formula & theory & remark & result \\
\hline
melt-quenched amorphous Si$_{26}$Sb$_5$Te$_{69}$ (at.%) & r2SCAN+rVV10 & a learned potential made the glass & density 4.656 g/cm³; Young's modulus 16.3 GPa; mean coordination 2.62; mean bond length 2.600 Å; formation energy 0.0227 eV/atom \\
a-Fe$_{78}$Cr$_6$B$_{16}$ (at.%) & DFT-r2SCAN & a learned potential made the glass & density 7.339 g/cm³; mean coordination 12.3; mean bond length 2.507 Å; formation energy 0.0856 eV/atom \\
amorphous Mo61Ti26Al13 & DFT-r2SCAN & a learned potential made the glass & density 7.668 g/cm³; mean coordination 12.7; mean bond length 2.872 Å; formation energy 0.0920 eV/atom \\
melt-quenched amorphous Ge$_{11}$As$_{39}$Sb$_{11}$Te$_{39}$ (at.%) & r2SCAN with HSE06's shift & a learned potential made the glass; this method failed a lab check: Tauc gap, between like materials & computed Tauc gap 0.636 eV \\
amorphous B50Si50 oxynitride with 39% N & r2SCAN with HSE06's shift & a learned potential made the glass & computed Tauc gap 4.99 eV; refractive index at 633 nm 1.635 \\
melt-quenched amorphous (Al$_2$O$_3$)$_{0.562}$(SiO$_2$)$_{0.281}$(CaO)$_{0.156}$ & DFT-r2SCAN & a learned potential made the glass & static dielectric constant 8.07 \\
melt-quenched amorphous Si$_{0.54}$Al$_{0.24}$Y$_{0.22}$O$_{1.64}$N$_{0.09}$ & r2SCAN with HSE06's shift & a learned potential made the glass & computed Tauc gap 6.23 eV; refractive index at 633 nm 1.651 \\
melt-quenched amorphous Sb$_{35}$Se$_{65}$ (at.%) & r2SCAN with HSE06's shift & a learned potential made the glass & refractive index at 1550 nm 3.274 \\
amorphous La50Si37Ta13 oxide & DFT-r2SCAN & a learned potential made the glass & formation energy -3.378 eV/atom \\
melt-quenched amorphous (ZnO)$_{0.743}$(WO$_3$)$_{0.209}$(In$_2$O$_3$)$_{0.047}$ & r2SCAN with HSE06's shift & a learned potential made the glass & refractive index at 633 nm 2.012 \\
melt-quenched amorphous (TiO$_2$)$_{0.607}$(SiO$_2$)$_{0.346}$(Nb$_2$O$_5$)$_{0.047}$ & r2SCAN with HSE06's shift & a learned potential made the glass & computed Tauc gap 4.34 eV; refractive index at 633 nm 2.020 \\
melt-quenched amorphous Ga$_9$Sb$_{38}$Te$_{53}$ (at.%) & r2SCAN+rVV10 & a learned potential made the glass & density 5.765 g/cm³; Young's modulus 22.6 GPa; mean coordination 2.76; mean bond length 2.826 Å; formation energy -0.0523 eV/atom \\
melt-quenched amorphous Ge$_{24}$S$_{76}$ (at.%) & a learned potential & - & density 2.241 g/cm³; number density 32.29 atoms/nm³; mean coordination 2.487 \\
Si-B-O-N glass (cation ratio Si:B = 65:35, N/(N+O) = 0.22) & DFT-r2SCAN & a learned potential made the glass & static dielectric constant 4.44 \\
melt-quenched amorphous (ZnO)$_{0.794}$(WO$_3$)$_{0.148}$(In$_2$O$_3$)$_{0.058}$ & r2SCAN with HSE06's shift & a learned potential made the glass & refractive index at 633 nm 2.052 \\
melt-quenched amorphous Ge$_{13}$Se$_{56}$S$_{31}$ (at.%) & r2SCAN with HSE06's shift & a learned potential made the glass; this method failed a lab check: Tauc gap, between like materials & computed Tauc gap 1.85 eV \\
melt-quenched amorphous Si$_{26}$Te$_{50}$S$_{24}$ (at.%) & r2SCAN with HSE06's shift & a learned potential made the glass & refractive index at 1550 nm 2.699 \\
melt-quenched amorphous Ge$_{23}$Te$_{27}$S$_{50}$ (at.%) & r2SCAN+rVV10 & a learned potential made the glass & density 3.672 g/cm³; Young's modulus 15.9 GPa; mean coordination 2.50; mean bond length 2.361 Å; formation energy -0.156 eV/atom \\
melt-quenched amorphous (SiO$_2$)$_{0.901}$(Al$_2$O$_3$)$_{0.047}$(MgO)$_{0.052}$ & DFT-HSE06 & a learned potential made the glass & computed gap with tail states 5.84 eV \\
melt-quenched amorphous Ge$_{20}$Te$_{32}$Se$_{48}$ (at.%) & r2SCAN+rVV10 & a learned potential made the glass & density 4.721 g/cm³; Young's modulus 15.7 GPa; mean coordination 2.45; mean bond length 2.499 Å; formation energy -0.0721 eV/atom \\
a-SiO$_{2}$–Al$_{2}$O$_{3}$–Y$_{2}$O$_{3}$ (70.6 mol% SiO$_{2}$, 26.2 mol% Al$_{2}$O$_{3}$, 3.2 mol% Y$_{2}$O$_{3}$) & DFT-r2SCAN & a learned potential made the glass & formation energy -3.023 eV/atom \\
melt-quenched amorphous B$_{48}$C$_{13}$N$_{39}$ (at.%, 3.109 g/cc) & r2SCAN+rVV10 & a learned potential made the glass & Young's modulus 522 GPa; mean coordination 3.79; mean bond length 1.554 Å; formation energy -0.568 eV/atom; pressure 13 GPa \\
melt-quenched amorphous (Al$_2$O$_3$)$_{0.46}$(SrO)$_{0.453}$(SiO$_2$)$_{0.088}$ & r2SCAN with HSE06's shift & a learned potential made the glass & computed Tauc gap 5.33 eV; refractive index at 633 nm 1.670 \\
melt-quenched amorphous (SiO$_2$)$_{0.667}$(B$_2$O$_3$)$_{0.173}$(P$_2$O$_5$)$_{0.16}$ & r2SCAN with HSE06's shift & a learned potential made the glass & computed Tauc gap 7.65 eV; refractive index at 633 nm 1.488 \\